First-principles data

According to HSE06 on r2SCAN geometries, a Zn atom (bonded to 4 O; 3.89 Å from the defect) at an O vacancy holding two H (charge 0; as two H on metals; the missing O was bonded to 2 Ga and 1 Zn; nearest metals Ga at 1.7 Å, Ga at 1.9 Å, Zn at 2.0 Å, Zn at 3.8 Å and In at 3.9 Å) in non-crystalline InGaZnO₄ (remark: such values missed their lab check; a learned potential made the glass) has a quadrupole coupling C_Q of ⁶⁷Zn of 17.1 MHz.